Calculated properties

hybrid DFT (HSE06) run on LaPO4 (space group P21/c), F substituting for O (site 2 of 4), 1 in 16 finished: unit-cell parameter a = 6.639 angstrom, b-axis length = 7.128 angstrom, c-axis length = 8.460 angstrom, d_avg (doped site to nearest atom) = 1.590 angstrom, lattice volume change on a per-atom basis = 2.452 %
DFT (r2SCAN) run on SrAs3 (strontium triarsenide) (space group C2/m), Si_As defect (3-fold site), on 1 of 48 sublattice sites finished: unit-cell parameter a = 9.667 angstrom, b-axis length = 7.688 angstrom, c-axis length = 5.937 angstrom, mean dopant-site bond length (CN = 3) = 2.405 angstrom, lattice volume change on a per-atom basis = -0.259 %
DFT (r2SCAN) run on MgNi2AsO6 (space group R3), Te_As defect, on 1 of 4 sublattice sites finished: unit-cell parameter a = 4.976 angstrom, c-axis length = 13.60 angstrom, mean dopant-site bond length (CN = 6) = 1.927 angstrom, lattice volume change on a per-atom basis = 2.523 %
DFT (r2SCAN) run on Ba2NiTe4O10Cl2 (space group P-1) finished: unit-cell parameter a = 5.530 angstrom, b-axis length = 7.805 angstrom, c-axis length = 8.976 angstrom
DFT (r2SCAN) run on Ti2GaGe3 (space group Amm2) finished: unit-cell parameter a = 3.671 angstrom, b-axis length = 3.660 angstrom, c-axis length = 14.17 angstrom
DFT (r2SCAN) run on BiO2 (space group P-1), Pd substituting for Bi (6-fold site), 1 in 12 finished: unit-cell parameter a = 5.123 angstrom, b-axis length = 5.550 angstrom, c-axis length = 6.620 angstrom, mean dopant-site bond length (CN = 6) = 2.002 angstrom, lattice volume change on a per-atom basis = -2.879 %
DFT-PBEsol run on CaLa3In12 (space group P4/mmm) finished: unit-cell parameter a = 4.695 angstrom, c-axis length = 18.73 angstrom
DFT (r2SCAN) run on Fe13Ge3 (space group Pm-3m), Bi_Ge defect, on 1 of 6 sublattice sites finished: unit-cell parameter a = 5.826 angstrom, mean dopant-site bond length (CN = 8) = 2.636 angstrom, lattice volume change on a per-atom basis = 3.142 %
r2SCAN+D3(BJ) run on Sn2S2SeTe (space group Pm) finished: unit-cell parameter a = 6.232 angstrom, b-axis length = 3.826 angstrom, c-axis length = 6.602 angstrom, density ρ = 5.361 g cm⁻³, average nearest-neighbour interatomic distance = 2.673 angstrom, β angle of the conventional unit cell = 90.15 deg
DFT (r2SCAN) run on La2Pd3NiGa2 (space group P3m1) finished: unit-cell parameter a = 4.369 angstrom, c-axis length = 9.708 angstrom
DFT (r2SCAN) run on Hf3Ir5 (space group Pbam) finished: unit-cell parameter a = 5.620 angstrom, b-axis length = 11.15 angstrom, c-axis length = 4.179 angstrom, density ρ = 18.98 g cm⁻³, average nearest-neighbour interatomic distance = 2.731 angstrom, avg. distance from Hf to its 12 NNs = 2.876 angstrom
DFT (r2SCAN) run on tetragonal rutile vanadium dioxide, Br_O defect, on 1 of 16 sublattice sites finished: unit-cell parameter a = 4.801 angstrom, c-axis length = 2.882 angstrom, mean dopant-site bond length (CN = 3) = 2.497 angstrom, lattice volume change on a per-atom basis = 12.64 %